Rb2LiRhBr6 (P-3m1), +3% uniaxial strain along [11-20], other dimensions held by DFT (r2SCAN) -> static permittivity 8.2
YOs$_2$P$_2$ (No. 139) by DFT-PBEsol -> density of states within about 0.2 eV of the Fermi level 0.336 states/eV per atom, shear modulus (Hill average) 113.2 GPa, Young's modulus (Hill average) 284.5 GPa, elastic constant C11 381.4 GPa, elastic constant C12 146.9 GPa, elastic constant C13 106.2 GPa